First-principles data

DD-RSH-CAM run on zinc-blende boron monophosphide, Ru interstitial (remark: a lower state may be missing; less sure for a partly filled d or f shell; a charge may not be stable; this method missed its lab check) finished: transition level ε(2+/+) measured from the VBM = 0.00 eV, transition level ε(2+/+) measured down from the CBM = 1.95 eV
HSE06-D3(BJ)//r²SCAN+rVV10 run on amorphous SiO2 film surface with an areal OH density of 4.1/nm², full inhibitor layer of (diethylamino)trimethylsilane (bound by SiMe3(NEt2) + H* → SiC3H9* + C4H11N), surface cell area 1.45 nm², 2.8 molecules nm⁻² (remark: r2SCAN+rVV10 missed its lab check on layers' densities and losses; one patch of a glass that a learned potential made; the slab has a lower form) finished: mean reaction energy, ΔE_rxn, per molecule = -1.00 eV, reaction energy for refilling the vacancy left by the most weakly bound molecule = -0.73 eV
HSE06 run on beta-trisilicon tetranitride, vanadium at the Si position, net charge: -1, number of unpaired electrons: 2 (remark: its small supercell probably lowers the symmetry) finished: shortest V–N interatomic distance = 1.88 Å, k_stretch(V–N) for the nearest N = 15.9 eV/Å², distance from V to each of its 2nd to 3rd closest N neighbors = 1.92 Å, V–N stretching force constant for the 2nd to 3rd nearest N atoms = 13.3 eV/Å², V–N distance (4th nearest N atom) = 1.94 Å, bond-stretching force constant k between V and its 4th closest N atom = 12.0 eV/Å²
LDA run on gallium-doped wurtzite Al0.67Sc0.33N (16.7% of cation sites), 0 GPa, one Al24Sc16Ga8N48 quasirandom supercell, spatially uniform +P to −P switching through P6_3/mmc finished: spontaneous polarization Ps (half the switched charge along c) = 112.6 μC cm⁻²
r²SCAN+rVV10//rev-vdW-DF2 run on adlayer of atomic N on Al-terminated D023-ZrAl3(110), A = 1.47 nm² (remark: not checked against measurements) finished: mean formation energy per adsorbate at 0.7 per nm², against N2(g) = -1.50 eV, mean formation energy per adsorbate at 2.0 per nm², against N2(g) = -1.41 eV
HISS run on O vacancy with added H near the amorphous HfO2/amorphous InGa3Zn2O8 interface, distance from interface 2 into the amorphous HfO2: 0.1 Å (remark: one site in one model; the defect moves or rebonds away from this site; a lower structure may be missing; not checked against measurements) finished: hydrogen binding energy (positive when bound, relative to the free atom) for EF at the bottom of the conduction band of amorphous InGa3Zn2O8 = 1.56 eV
optB88-vdW//rev-vdW-DF2 run on the reaction N(CH3)2* → CH3NCH2* + H* on Ni/Si-terminated NiSi(111) (remark: not checked against measurements) finished: energy change of the surface reaction, each species adsorbed on its own = -0.54 eV
PBEsol ΔSCF on r²SCAN+rVV10 geometries run on adsorbate-free Mo(110), C atom (bonded to O and Ru, and to 3 Mo of the surface; one of 3 alike) of intact adsorbed tricarbonyl(1,3-cyclohexadiene)ruthenium, adsorbed at an areal density of 0.89/nm² (remark: its lab check passed, but had no case like this) finished: C 1s core-level binding energy (CLBE, Fermi-level reference, aligned to one measured peak) = 285.01 eV